## hydrogen interstitial (H_i) in a-In-Ga-Zn-O with In:Ga:Zn = 1:3:6, +1 charge state, Ga–OH–Zn hydroxyl, d(Ga–O) = 1.89 Å, d(Zn–O) = 2.06 Å, d(H···O) = 2.64 Å to the next O
r2SCAN meta-GGA results
remark: a learned potential made the glass; this method's wavenumbers just missed their lab check
O-H stretching frequency in the harmonic approximation: 3762 cm^-1
R_O-H: 0.965 Å
Q_B(H): 0.57 e

## hydrogen interstitial in melt-quenched amorphous InGaZnO4 (270 K/ps), q = +1, H attached to an O that binds Zn at 2.00 Å, In at 2.16 Å and In at 2.60 Å, with the second-nearest O 1.98 Å from H
r2SCAN meta-GGA results
remark: a learned potential made the glass; this method's wavenumbers just missed their lab check
O-H stretching frequency in the harmonic approximation: 3517 cm^-1
R_O-H: 0.977 Å
Q_B(H): 0.59 e